First-principles data

DFT (r2SCAN) predicts that AlTi<sub>4</sub>S<sub>8</sub> (space group F-43m, #216) has a shortest Al–S bond length of 2.27 Å and a shortest Ti–S bond length of 2.37 Å.

DFT (r2SCAN) gives V<sub>4</sub>MnRu (space group Cmmm, #65) a shortest V–Mn bond length of 2.55 Å and a shortest V–Ru bond length of 2.56 Å.

DFT (r2SCAN) predicts that YCo2Zn9 (space group I41/amd) has a mean Bader charge on yttrium atoms of 1.69 e, a mean Bader charge on cobalt atoms of -0.27 e and a mean Bader charge on zinc atoms of -0.13 e.

DFT (r2SCAN) predicts that LaMg<sub>6</sub>Ag<sub>6</sub> (space group Immm, #71) has a Re(ε) at 633 nm of -15 and an ε<sub>2</sub> at 633 nm of 9.7.